Calculated properties

SiHCl2CH2CH3···AlH(C2H5)2 product complex formed by gas-phase ligand exchange between SiH2Cl2 and Al(C2H5)3, 2S+1 = 1 by r2SCAN-D4//ωB97X-D3(BJ) (remark: not checked against measurements) => enthalpy at 298 K relative to the separated reactants -61.9 kJ/mol
pre-reaction complex for Mo(CO)5 + B(OH)(OSiH3)2 → MoH(OB(OSiH3)2)(CO)5 in the gas phase, singlet; second reactant: a molecular model of boron's hydroxyl; surface modeled: silica by PBE0-D3(BJ)//ωB97X-D3(BJ) (remark: not checked against measurements) => enthalpy at 298 K relative to the separated reactants -72.7 kJ/mol
reactant complex of the gas-phase protolysis Rh(C2H4)2(acac) + HCOOH → Rh(C2H4)2(HCOO) + Hacac, singlet; Hacac: acetylacetone (enol), acac: acetylacetonate by r2SCAN-D4//ωB97X-D3(BJ) (remark: not checked against measurements) => enthalpy at 298 K relative to the separated reactants -36.6 kJ/mol
an intermediate of the gas-phase ligand exchange Cu(Me-amd) + BH3 → CuH + BH2N(C(CH3)(NCH3))(CH3), singlet, with both the old and the new bonds; Me-amd: N,N'-dimethylacetamidinate by PBE0-D3(BJ)//ωB97X-D3(BJ) (remark: not checked against measurements) => enthalpy at 298 K relative to the separated reactants -279.9 kJ/mol
reactant complex of the gas-phase abstraction Ir(EtCp)(chd) + H → Ir(cyclo[CH2CHCHCHCHCH])(EtCp) + H2, doublet; chd: 1,3-cyclohexadiene by r2SCAN-D4//ωB97X-D3(BJ) (remark: not checked against measurements) => enthalpy at 298 K relative to the separated reactants -124.1 kJ/mol
IrClF5···BCl2F product complex formed by gas-phase ligand exchange between IrF6 and BCl3, on the quartet potential energy surface by PW6B95-D3(BJ)//ωB97X-D3(BJ) (remark: not checked against measurements; strong spin-orbit coupling is left out) => enthalpy at 298 K relative to the separated reactants -115.7 kJ/mol
the reactant complex of the gas-phase ligand exchange SnCl4 + SiH3N(CH3)2 → Sn(N(CH3)2)Cl3 + SiH3Cl, singlet by r2SCAN-D4//ωB97X-D3(BJ) (remark: not checked against measurements) => enthalpy at 298 K relative to the separated reactants -44.5 kJ/mol
reactant complex of the gas-phase protolysis Ru(C2H5)Cp(CO)2 + HCOOH → Ru(C2H5)(HCOO)(CO)2 + CpH, 2S+1 = 1 by r2SCAN-D4//ωB97X-D3(BJ) (remark: not checked against measurements) => enthalpy at 298 K relative to the separated reactants -24.2 kJ/mol
the product complex of the gas-phase silylation SnCl2 + SiH4 → Sn(SiH3)Cl + HCl, singlet by PW6B95-D3(BJ)//ωB97X-D3(BJ) (remark: not checked against measurements) => enthalpy at 298 K relative to the separated reactants 104.7 kJ/mol
gas-phase pre-insertion complex of HfI4 and SiCl2 leading to Hf(SiCl2I)I3, 2S+1 = 1 by PBE0-D3(BJ)//ωB97X-D3(BJ) (remark: not checked against measurements) => enthalpy at 298 K relative to the separated reactants -50.1 kJ/mol
reactant complex of the gas-phase reaction HfCpCl3 + Si(OH)(OSiH3)3 → Hf(OSi(OSiH3)3)Cl3 + CpH, singlet; second reactant: a molecular model of a lone silanol; surface modeled: silica by ωB97M-V//ωB97X-D3(BJ) (remark: not checked against measurements) => enthalpy at 298 K relative to the separated reactants -65.5 kJ/mol
gas-phase pre-insertion complex of SiH4 and GeH2 leading to GeH3SiH3, 2S+1 = 1 by ωB97M-V//ωB97X-D3(BJ) (remark: not checked against measurements) => enthalpy at 298 K relative to the separated reactants -31.3 kJ/mol
reactant complex of the gas-phase reaction CoCp(CO) + Si(OH)(CH3)(OSiH3)2 → CoH(OSi(CH3)(OSiH3)2)Cp(CO), triplet; second reactant: a molecular model of a silanol beside a methyl; surface modeled: a low-k organosilicate by ωB97M-V//ωB97X-D3(BJ) (remark: not checked against measurements) => enthalpy at 298 K relative to the separated reactants -44.3 kJ/mol
post-reactive complex in the gas-phase abstraction reaction of RuF5 with SiH3 to give RuF4 and SiH3F, quintet by ωB97M-V//ωB97X-D3(BJ) (remark: not checked against measurements) => enthalpy at 298 K relative to the separated reactants -442.0 kJ/mol
reactant-complex minimum on the gas-phase potential energy surface for the silylation InCl3 + SiHCl3 → In(SiCl3)Cl2 + HCl, 2S+1 = 1 by r2SCAN-D4//ωB97X-D3(BJ) (remark: not checked against measurements) => enthalpy at 298 K relative to the separated reactants -30.2 kJ/mol
product complex (PC) of HN(CH3)2(g) + Si(OCH3)(OSiH3)3(g) → Si(OH)(OSiH3)3(g) + N(CH3)3(g), singlet; second reactant: a molecular model of a methoxy group; surface modeled: silica by PBE0-D3(BJ)//ωB97X-D3(BJ) (remark: not checked against measurements) => enthalpy at 298 K relative to the separated reactants -90.7 kJ/mol
pre-reactive complex of the abstraction ZnCl2 + H → ZnCl + HCl in the gas phase, doublet state by PW6B95-D3(BJ)//ωB97X-D3(BJ) (remark: not checked against measurements) => enthalpy at 298 K relative to the separated reactants -9.5 kJ/mol
TiHF3···Al(CH3)2F product complex formed by gas-phase ligand exchange between TiF4 and AlH(CH3)2, 2S+1 = 1 by r2SCAN-D4//ωB97X-D3(BJ) (remark: not checked against measurements) => enthalpy at 298 K relative to the separated reactants -108.0 kJ/mol
the product complex of the gas-phase reaction Hf(N(CH3)2)3Cp + SiH3NHSiH3 → Hf(N(SiH3)2)(N(CH3)2)2Cp + HN(CH3)2, singlet; second reactant: a molecular model of an imide bridge; surface modeled: silicon nitride by PBE0-D3(BJ)//ωB97X-D3(BJ) (remark: not checked against measurements) => enthalpy at 298 K relative to the separated reactants -64.4 kJ/mol
the product complex of the gas-phase protolysis Ir(EtCp)(cod) + N2H4 → Ir(NH2NH)(cod) + EtCpH, singlet; EtCpH: 1-ethylcyclopentadiene, cod: 1,5-cyclooctadiene by PBE0-D3(BJ)//ωB97X-D3(BJ) (remark: not checked against measurements) => enthalpy at 298 K relative to the separated reactants 61.2 kJ/mol
pre-reactive complex for the oxidative addition reaction Rh(CH2CHCH2)(CO) + HI → RhH(CH2CHCH2)I(CO) in the gas phase, 2S+1 = 1 by ωB97M-V//ωB97X-D3(BJ) (remark: not checked against measurements) => enthalpy at 298 K relative to the separated reactants -81.4 kJ/mol
reactant complex of the gas-phase reaction Hf(CH3)2Cp2 + Si(OH)(OSiH3)3 → Hf(CH3)Cp2(OH) + Si(CH3)(OSiH3)3, singlet; second reactant: a molecular model of a lone silanol; surface modeled: silica by PW6B95-D3(BJ)//ωB97X-D3(BJ) (remark: not checked against measurements) => enthalpy at 298 K relative to the separated reactants -33.4 kJ/mol
pre-reaction adduct in the vapor-phase ligand substitution RuCl4 + SiH3N(CH3)2 → Ru(N(CH3)2)Cl3 + SiH3Cl, 2S+1 = 1 by r2SCAN-D4//ωB97X-D3(BJ) (remark: not checked against measurements; a ground state's spin is unsure) => enthalpy at 298 K relative to the separated reactants -79.5 kJ/mol
reactant complex of the gas-phase reaction HfCpCl3 + Si(OH)2(OSiH3)2 → Hf(OSi(OH)(OSiH3)2)CpCl2 + HCl, singlet; second reactant: a molecular model of a geminal silanol; surface modeled: silica by PW6B95-D3(BJ)//ωB97X-D3(BJ) (remark: not checked against measurements) => enthalpy at 298 K relative to the separated reactants -69.0 kJ/mol